DFT results

decomposition of adsorbed CH₃N(CH₂)CH₂ to adsorbed CH₃NCH₂ and adsorbed CH₂ on Al/Sc-terminated Al₃Sc(111); harmonic transition-state theory on optB88-vdW//rev-vdW-DF2 (remark: the same calculation in rev-vdW-DF2 missed its lab check on barriers); decadic logarithm of the forward rate coefficient in s⁻¹ at 200 °C: 1.9; decadic logarithm of the forward rate coefficient in s⁻¹ at 300 °C: 3.9; decadic logarithm of the forward rate coefficient in s⁻¹ at 400 °C: 5.3; log10(k_rev/s⁻¹) at 300 °C, per site at unit coverages: -5.5
third intermediate in the aqueous cleavage of the Si-O bond of Si(OH)F2-OSi(OH)3 (a cluster model of SiO2) by water (helped by H3PO4), 3 further explicit waters, etchant at 1 mol/L, associative path; at this point: adduct; ωB97M-V/SMD//B3LYP-D4; WBI(Si–O_leaving): 0.39; IAO partial charge of the central Si: 1.99 e; leaving-oxygen IAO charge: -0.86 e
the gas-phase ion-pair formation e⁻ + Mo(NtBu)2(NH2) → Mo(NtBu)2⁺ + NH2⁻ + e⁻; B2GP-PLYP-D3(BJ)//ωB97X-D3(BJ) (remark: not checked against measurements; spin-contaminated); thermochemical threshold E_th(0 K): 9.96 eV
clean (110) surface of molybdenum, N atom (in C2H6N; bonded to 2 C, and to 2 Mo of the surface) of the adsorbed product of the step Ti(NMe2)4 → Ti(NMe2)3* + NMe2*, coverage = 0.89/nm2; r2SCAN ΔSCF on r2SCAN+rVV10 geometries (remark: its lab check passed, but had no case like this; the product may have lower forms); N 1s BE (vs. E_F, one-point calibration to experiment): 398.49 eV
non-crystalline Ga-Zn oxide of metal composition Ga:Zn = 1:5, Zn atom (bonded to 4 O; 3.97 Å from the defect) at an O vacancy (charge 0; the missing O was bonded to 4 Zn; nearest metals Zn at 1.5 Å, Zn at 1.6 Å, Zn at 2.3 Å, Zn at 2.4 Å and Zn at 3.6 Å); LAK on r2SCAN geometries (remark: such values missed their lab check; a learned potential made the glass); ⁶⁷Zn NQCC (C_Q): 19.5 MHz
H₂O₂ on clean amorphous InGaZnO₄, coverage 0.86 per nm², reacted: split into O2H (on Zn) and H (on O), 1 O-H bond opened; RPBE-D3//r2SCAN+rVV10 (remark: not checked against measurements; one small patch, and a learned potential made the glass; other products may be lower); reactive adsorption energy from the gas (negative if exothermic): -1.28 eV
the reaction (Cp)* → cyclo[CCHCHCHCH]* + H* on Rh(111); optB88-vdW//rev-vdW-DF2 (remark: not checked against measurements); ΔE of reaction with adsorbates at infinite separation: 0.74 eV
CaGe₂Rh₂ (#139); DFT (PBEsol) (remark: not checked against measurements); ballistic-limit conductance per cross-sectional area, current crossing the (001) plane: 0.506 ×10¹⁵ S/m²; ballistic-limit conductance per cross-sectional area, current crossing the (100) plane: 0.377 ×10¹⁵ S/m²; ballistic-limit conductance per cross-sectional area, current crossing the (110) plane: 0.375 ×10¹⁵ S/m²; ballistic-limit conductance per cross-sectional area, current crossing the (101) plane: 0.400 ×10¹⁵ S/m²; ballistic-limit conductance per cross-sectional area, current crossing the (111) plane: 0.384 ×10¹⁵ S/m²; orientation-averaged ballistic conductance per unit area: 0.419 ×10¹⁵ S/m²
amorphous mixed oxide of indium, gallium and zinc in the atomic proportions 1:3:6, O atom (bonded to 1 Ga and 2 Zn; 2.95 Å from the defect) at an O vacancy (charge 0; the missing O was bonded to 1 Ga and 3 Zn; nearest metals Ga at 1.6 Å, Zn at 1.6 Å, Zn at 1.9 Å, Zn at 2.5 Å and Zn at 3.3 Å); DFT (r2SCAN) (remark: not checked against measurements; a learned potential made the glass; with the core hole its sign may differ); initial-state ΔBE(O 1s) vs. the O mean in the defect-free film: -0.39 eV; initial-state O 1s core-level binding energy shift relative to the same atom in the defect-free structure: -0.20 eV
ligand-exchange intermediate for TiCl₄(g) + AlI₃(g) → TiCl₃I(g) + AlClI₂(g), 2S+1 = 1, both reactant-side and product-side bonds present; PBE0-D3(BJ)//ωB97X-D3(BJ) (remark: not checked against measurements); enthalpy relative to the separated reactants at 298 K: -48.9 kJ/mol
amorphous mixed oxide of indium, gallium and zinc in the atomic proportions 3:2:1, Ga atom (bonded to 4 O; 3.03 Å from the defect) at an O vacancy (charge 0; the missing O was bonded to 2 In and 1 Ga; nearest metals In at 1.8 Å, In at 2.3 Å, Ga at 2.6 Å, Ga at 3.0 Å and Ga at 3.3 Å); LAK on r2SCAN geometries (remark: such values missed their lab check; a learned potential made the glass; it may ionize in a larger cell); nuclear quadrupole coupling constant C_Q of ⁷¹Ga: -10.3 MHz
zincblende CSi, interstitial Li (Liᵢ), charge state +1, free-carrier scattering neglected; r2SCAN + T-matrix and Boltzmann transport (remark: this method missed its lab check on dopants that give free carriers; the defect's scattering is probably a little low; may not be converged in the phonon mesh); concentration of defects at which the phonon thermal conductivity at 300 K falls by 10%: 3.2e+19 cm⁻³; concentration of defects at which the phonon thermal conductivity at 300 K falls by 50%: 7.3e+20 cm⁻³
reaction Ir(C2H4)2(Cp)* + O* → Ir(C2H4)2* + cyclo[CH(O)CHCHCHCH]* on Ir(211); RPBE//rev-vdW-DF2 (remark: only an estimate, as no saddle converged); energy barrier measured from the isolated adsorbed reactants: 0.63 eV
adatom of O on free-standing monolayer MoS2 (2H) under 2% biaxial compression; r2SCAN+rVV10 (remark: not checked against measurements); binding energy of the free neutral atom to the sheet (positive if bound): 3.37 eV
hydrogen-passivated Si(100)-2×1 surface with a single H on every dimer atom, Cl atom (bonded to Al; one of 3 alike) of intact adsorbed AlCl3, coverage = 0.85/nm2; r2SCAN ΔSCF on r2SCAN+rVV10 geometries (remark: its lab check passed, but had no case like this); binding energy E_b of the chlorine 2p3/2 level with respect to the vacuum level of the surface without adsorbates (calibrated to one measured line): 203.92 eV
reaction TaCl5(g) + 11 SiH2Cl2(g) → TaSi2(s) + 9 SiHCl3(g) + 13/2 H2(g); optB88-vdW//rev-vdW-DF2 (remark: this method missed its lab check, putting depositions too far uphill); electronic energy change of the reaction, ΔE: -1.44 eV; Gibbs free energy of reaction at 200 °C and 1 bar partial pressure of each gas: -2.88 eV; Gibbs free energy of reaction at 300 °C and 1 bar partial pressure of each gas: -3.13 eV; Gibbs free energy of reaction at 400 °C and 1 bar partial pressure of each gas: -3.40 eV
Gd-substituted m-phase HfO₂ (P21/c) with a Gd cation fraction of 6.25% and a compensating O-vacancy fraction of 1.56%, Hf₃₀Gd₂O₆₃ SQS supercell, one configuration, matched to the polar phase's (001) plane at +3% biaxial strain, own lowest-energy orientation; r2SCAN+rVV10; average dynamical charge of Gd, Born (transverse): 3.93 e; average dynamical charge of Hf, Born (transverse): 5.10 e; average dynamical charge of O, Born (transverse): -2.55 e
dissociative (e,2e) reaction of gas-phase C₂H₃F leading to neutral C₂H₃ and the F⁺ ion, parent molecule: fluoroethylene; r2SCAN-D4//ωB97X-D3(BJ); thermochemical threshold E_th(0 K): 22.71 eV
homoepitaxial Cu adatom on Cu(110) under 1.5% biaxial compressive strain; transition-state theory on r2SCAN+rVV10 (remark: not checked against measurements); jump rate per path in the next-easiest direction after the easiest at 25 °C: 3.9e-10 s⁻¹; jump rate per path in the next-easiest direction after the easiest at 100 °C: 1e-05 s⁻¹; jump rate per path in the next-easiest direction after the easiest at 250 °C: 1.1 s⁻¹; jump rate per path in the next-easiest direction after the easiest at 400 °C: 720 s⁻¹
Li-Hf co-doped wurtzite GaN with 4.17% Li and 8.33% Hf on the cation sites, stress-free, Ga₄₂Hf₄Li₂N₄₈ SQS supercell, one configuration; r2SCAN+rVV10 (remark: not checked against measurements); k_t^2: 3.0 %
electron-induced cleavage of a free SiF(OH)₃ molecule into neutral SiF(OH)₂, the OH⁺ fragment ion and 2 outgoing electrons; r2SCAN-D4//ωB97X-D3(BJ) (remark: not checked against measurements); thermochemical threshold E_th(0 K): 18.62 eV
(-131) twin boundary in the monoclinic phase of HfO₂; DFT (r2SCAN) (remark: from thin grains and few k-points, so it can be tenths of an eV off); highest occupied state energy referenced to the bulk valence-band maximum: -0.03 eV; lowest unoccupied level with respect to the bulk conduction band bottom: 0.08 eV
the gas-phase dissociative ionization e⁻ + SeO2Br2 → SeO2Br + Br⁺ + 2 e⁻; CCSD(T)//ωB97X-D3(BJ) (remark: not checked against measurements); thermochemical threshold E_th(0 K): 13.16 eV
cubic Laves phase Al₂Lu, Fuchs–Sondheimer p = 0, no grain-boundary scattering, averaged over orientations; PBEsol + a Boltzmann size-effect model (remark: not checked against measurements; its bulk resistivity comes from a calculation that missed its lab check); square-wire resistivity at 295 K and 5 nm linewidth: 53.4 μΩ·cm; square-wire resistivity at 295 K and 10 nm linewidth: 38.6 μΩ·cm; square-wire resistivity at 295 K and 20 nm linewidth: 31.1 μΩ·cm; square-wire resistivity at 295 K and 50 nm linewidth: 26.9 μΩ·cm
amorphous In-Ga-Zn oxide (In:Ga:Zn = 3:1:2), O atom (neighbours Zn at 1.95 Å (which has 4 O), Zn at 2.15 Å (4 O), In at 2.15 Å (5 O), In at 2.26 Å (5 O); 2.6 Å from the defect) at an O vacancy holding one H (charge +1; as H on metal; the missing O was bonded to 1 In and 3 Zn; nearest metals Zn at 2.0 Å, In at 2.1 Å, Zn at 2.4 Å, Zn at 2.5 Å and Zn at 3.4 Å); r2SCAN ΔSCF (remark: not checked against measurements; a learned potential made the glass; without the cell's charged background, about 0.2 eV higher per unit of positive charge); O 1s XPS binding energy shift vs. the mean over O atoms in the defect-free film: -0.06 eV
CsCl-type NiAl(110) / CsCl-type RhAl(110) junction, listed bottom to top, strain ≤ 2%, close-packed rows parallel; r2SCAN + Landauer transport (remark: this method missed its lab check on sharp joins of pure metals; an idealized interface); RA product: 2.29 fΩ m²; mean electron reflection probability 1 − ⟨T⟩, incident from the bottom NiAl lead: 74.7 %; averaged electron reflection probability from the overlying RhAl side: 41.6 %; Landauer conductance per unit area: 0.2541 ×10¹⁵ S/m²
gaseous GaH(OMe), name: hydrido(methoxo)gallium; ωB97X-D3(BJ); Hirshfeld charge on Ga: 0.36 e; Hirshfeld charge on the terminal H atom bonded to the central Ga: -0.10 e; Hirshfeld fragment charge of CH3O: -0.26 e; unpaired spin population on gallium from Hirshfeld analysis: 0.72; Hirshfeld ρ_s of the terminal H at the central Ga: 0.16; Hirshfeld spin population on the methoxy ligand: 0.11
wurtzite CoO(0001) with 5.7 bridging OH per nm² (a model of native cobalt oxide), reaction [C6H6N]* + Hf(NMe2)4 → NMe2* + [C6H6N]Hf(NMe2)3 (Hf(NMe2)4 = tetrakis(dimethylamido)hafnium) at a full inhibitor layer of aniline (bound by aniline + OH* → C6H6N* + H2O; 3.6 per nm²), less one molecule per cell,, A = 1.40 nm², P = 10 Pa; transition-state theory on rev-vdW-DF2//r2SCAN+rVV10 (remark: not checked against measurements; a higher saddle may lie on the way; from a constrained structure, not a true saddle; the products lie above the transition state; the top may be a constrained point on the way into the layer; this method nearly closes the oxide's gap; with estimated vibrations); Arrhenius activation energy at 250 °C, relative to the adsorbed state: 0.62 eV; lg(k/s⁻¹) for the reaction starting from the adsorbed state, 250 °C: 6.1; log10 γ (γ = reaction probability per collision) at 250 °C: -6.0
gaseous AlH2(dmap), dmap: 1-dimethylamino-2-propoxide; ωB97X-D3(BJ); dipole moment: 5.58 D
gas-phase reaction SiCl3(CH2CH2CH3) + Si(O)(OSiH3)3 → SiCl3(CH2CHCH3) + Si(OH)(OSiH3)3, second reactant: a molecular model of a non-bridging oxygen, which is an Si-O radical; surface modeled: silica; PBE0-D3(BJ)//ωB97X-D3(BJ) (remark: not checked against measurements; a lower saddle may exist); doublet TS enthalpy relative to isolated reactants (T = 298 K): -32.6 kJ/mol
amorphous SiO2, one NH3 molecule, at one cell's lowest site, centred 2.22 Å from the nearest atom of the undisturbed glass, closest contact N to Si 2.02 Å; rev-vdW-DF2 on r2SCAN+rVV10 geometries (remark: not checked against measurements; a learned potential made the glass); incorporation energy E_inc (free-gas reference, negative means bound): -0.60 eV
SiBCN glass (H atomic fraction 8%, model stoichiometry Si₂₈B₂₄N₅₄C₈H₁₀), reaction Si-N + H2 → Si-H + H-N of one molecule with one Si-N bond, at one 1.97 Å bond picked for a low transition state, with the attacked Si bonded to 4 N, and the leaving N to 1 B and 3 Si at angles of 82°, 106° and 126° to the bond, at the transition state; r2SCAN+rVV10 (remark: the glass is a bond-switching model); wavenumber of the imaginary mode with the remaining glass immobilised: 382 cm-1; interatomic distance from the attacked Si center to the leaving-group N: 2.80 angstrom; internuclear distance r between the target silicon and the molecule's hydrogen atom that attacks it: 2.10 angstrom; H–H separation between the attacking and transferring atoms of the molecule: 0.78 angstrom; distance between the leaving N and the transferred H: 1.97 angstrom